{"compound": "C2 In2 Ta1 Ti3", "space_group": "#156", "system": "(11-20) surface, 4.7 Å slab", "method": "HSE06", "computed band gap [eV]": 0.00}
{"compound": "Al1 In2 Te4", "space_group": "#121", "system": "Bi(In) center, 1 out of 8", "method": "GGA-PBEsol", "substitution energy [eV]": 0.61}
{"compound": "Au2 La2 Ni1", "space_group": "#12", "system": "(001) surface, 10.5 Å slab", "method": "GGA-PBEsol", "computed band gap [eV]": 0.00}
{"compound": "Cu2 O3 Sr1", "space_group": "#65", "system": "Br(O) center (6-fold site), 1 out of 18", "method": "vdW-DF3-opt2", "density of states N(E) averaged over approximately E_F ± 0.4 eV [states/eV per atom]": 0.321}
{"compound": "Au1 C1 Mn2", "space_group": "#166", "system": "Li(Au) center, x_Li = 14.3%", "method": "HSE06", "density of states N(E) averaged over approximately E_F ± 0.4 eV [states/eV per atom]": 0.282, "spin polarisation in the vicinity of the Fermi level [%]": 3.06, "net spin magnetic moment per cell [μ_B]": 47.72, "maximum site-projected spin moment [μ_B]": 3.626}
{"compound": "Cd2SSe", "space_group": "Pmm2", "system": "neutral Cd vacancy (site 2 of 6), 32-atom cell", "method": "r²SCAN", "avg. 1NN radial relaxation around the defect (+ outward, − inward) [Å]": -0.030, "max. displacement of host atoms [Å]": 0.087}
{"compound": "P1 Sc1 Sr1", "space_group": "#129", "system": "(100) surface, 10.4 Å slab", "method": "HSE06", "remark": "doubtful: it includes the strain energy of another functional's geometry", "surface energy [J/m^2]": 0.79}
{"compound": "Ag1 Pd1 Si2 Sr1", "space_group": "#119", "system": "Ba(Sr) center, 1 out of 5", "method": "PET-OMAD-S (machine-learned potential)", "substitution energy [eV]": 0.50}
{"compound": "Au2 Cu1 Sc3", "space_group": "#123", "system": "(110) surface, 9.4 Å slab", "method": "HSE06", "work function [eV]": 3.70}
{"compound": "double perovskite Sr2CoWO6", "space_group": "#87", "system": "(100) surface, 11.0 Å slab", "method": "r2SCAN+rVV10", "remark": "not the ground state", "maximum site-projected spin moment [μ_B]": 2.547}
{"compound": "C1 N3 Nb3 Ti1", "space_group": "#160", "system": "(11-20) surface, 7.7 Å slab", "method": "r2SCAN+SOC", "work function [eV]": 3.50}
{"compound": "Ti2Ta2Ge3Si5", "space_group": "C2", "system": "neutral Si vacancy (next to 1 Ge, 4 Si, 3 Ta and 2 Ti), 24-atom cell, from the pure elements", "method": "HSE06", "remark": "doubtful: it includes the strain energy of another functional's geometry", "energy of formation [eV]": 2.18}
{"compound": "Ba2As", "space_group": "Pnma", "system": "neutral Ba vacancy (9-fold site), 24-atom cell", "method": "r2SCAN+SOC", "density of states N(E) averaged over approximately E_F ± 0.4 eV [states/eV per atom]": 0.749}
{"compound": "Ni4CuAl3", "space_group": "P4/mmm", "method": "HISS", "density of states N(E) averaged over approximately E_F ± 0.4 eV [states/eV per atom]": 0.293}
{"compound": "Hf3SSe2Te3", "space_group": "R3", "method": "BEEF-vdW", "heat of formation [eV atom⁻¹]": -1.11}
{"compound": "Ag2 Al9 Ca3", "space_group": "#12", "method": "MS-PBEl", "density of states N(E) averaged over approximately E_F ± 0.4 eV [states/eV per atom]": 0.241}
{"compound": "Co1 Cu2 Ni1", "space_group": "#156", "method": "r2SCAN+rVV10", "density of states N(E) averaged over approximately E_F ± 0.4 eV [states/eV per atom]": 0.691, "spin polarisation in the vicinity of the Fermi level [%]": -59.58, "maximum site-projected spin moment [μ_B]": 1.976}
{"compound": "Bi2SnO5", "space_group": "Cmc21", "method": "GGA-PBEsol", "heat of formation [eV atom⁻¹]": -1.39}
{"compound": "Ge4 Ir1 Rh3", "space_group": "#6", "system": "neutral V(Ge) center (site 3 of 4), 32-site supercell, all Δμ = 0 relative to the elemental phases", "method": "r²SCAN", "energy of formation [eV]": 3.11}
{"compound": "Al5 In1", "space_group": "#123", "system": "(110) surface, 4.2 Å slab", "method": "r²SCAN", "mean distance to the closest neighbouring atom [Å]": 2.859, "slab thickness between the outermost nuclei [Å]": 2.754, "shortest interatomic contact [Å]": 2.816}
{"compound": "KAgF4", "space_group": "I4/mcm", "system": "O substituting for F, 3.12% O", "method": "LDA", "net spin magnetic moment per cell [μ_B]": 1, "maximum site-projected spin moment [μ_B]": 0.927}
{"compound": "S1 Se3 Sn3", "system": "freestanding sheet", "method": "N12-SX", "EA [eV]": 4.31}
{"compound": "ScGe2TaO8", "space_group": "I-4m2", "system": "N substituting for O (site 1 of 2), 1 in 32", "method": "r2SCAN+D3(BJ)", "remark": "doubtful", "computed largest spacing between adjacent energy levels near the Fermi level [eV]": 2.368}
{"compound": "Ag3 Hf2 Pd1", "space_group": "#99", "system": "Au(Pd) center, 1 out of 4", "method": "HSE06", "remark": "doubtful: it includes the strain energy of another functional's geometry", "substitution energy [eV]": 0.68}